DFT results

1. monoclinic VMnNi4 (C2/m, monoclinic): DFT (r2SCAN) principal EFG component V_zz at the V site -1.17 ×10²¹ V/m², V-site field-gradient asymmetry parameter 0.88, magnitude of C_Q(V) 1.48 MHz, V NQR frequency ν_NQR (highest line) 0.290 MHz, principal EFG component V_zz at the Mn site 2.05 ×10²¹ V/m², Mn-site field-gradient asymmetry parameter 0.30
2. rhombohedral CuGaSn (R-3m, rhombohedral): DFT (r2SCAN) principal EFG component V_zz at the Cu site 0.25 ×10²¹ V/m², Cu-site field-gradient asymmetry parameter 0.00, magnitude of C_Q(Cu) 1.31 MHz, Cu NQR frequency ν_NQR (highest line) 0.656 MHz, principal EFG component V_zz at the Ga site -1.90 ×10²¹ V/m², Ga-site field-gradient asymmetry parameter 0.00
3. monoclinic In4CrBr7 (C2/m, monoclinic): r2SCAN+U+rVV10 principal EFG component V_zz at the Cr site -2.95 ×10²¹ V/m², Cr-site field-gradient asymmetry parameter 0.28, magnitude of C_Q(Cr) 10.7 MHz, Cr NQR frequency ν_NQR (highest line) 5.41 MHz
4. orthorhombic CaRhGa2 (Pnma, orthorhombic): DFT (r2SCAN) principal EFG component V_zz at the Ga site 10.5 ×10²¹ V/m², Ga-site field-gradient asymmetry parameter 0.61, magnitude of C_Q(Ga) 43.4 MHz, Ga NQR frequency ν_NQR (highest line) 23.0 MHz
5. Mg4TiPt5 (P4/mmm): DFT (r2SCAN) principal EFG component V_zz at the Ti site 0.61 ×10²¹ V/m², Ti-site field-gradient asymmetry parameter 0.00, magnitude of C_Q(Ti) 3.65 MHz, Ti NQR frequency ν_NQR (highest line) 0.782 MHz
6. LaPd2Bi2 (P21/m): r2SCAN+rVV10 principal EFG component V_zz at the La site -1.81 ×10²¹ V/m², La-site field-gradient asymmetry parameter 0.93, magnitude of C_Q(La) 9.00 MHz, La NQR frequency ν_NQR (highest line) 1.75 MHz
7. NaSbS2 (C2/m): DFT (r2SCAN) principal EFG component V_zz at the Na site -0.66 ×10²¹ V/m², Na-site field-gradient asymmetry parameter 0.68, magnitude of C_Q(Na) 1.67 MHz, Na NQR frequency ν_NQR (highest line) 0.898 MHz, principal EFG component V_zz at the Sb site -24.3 ×10²¹ V/m², Sb-site field-gradient asymmetry parameter 0.07
8. orthorhombic Cd3TeS2 (Fdd2, orthorhombic): r2SCAN+rVV10 principal EFG component V_zz at the Te site -3.74 ×10²¹ V/m², Te-site field-gradient asymmetry parameter 0.29